crystal & case & theory & remark & quadrupole coupling C_Q of ¹⁷O [MHz] & field-gradient asymmetry η \\
\hline
amorphous In-Ga-Zn oxide (In:Ga:Zn = 1:3:6) & O atom (bonded to 1 Ga and 3 Zn; 3.80 Å from the defect) at interstitial H (charge +1; as a hydroxyl; nearest metals Zn at 2.4 Å, Zn at 2.5 Å, Zn at 2.5 Å, Zn at 2.6 Å and Ga at 2.8 Å) & r2SCAN & such values missed their lab check; a learned potential made the glass & 2.51 & 0.74 \\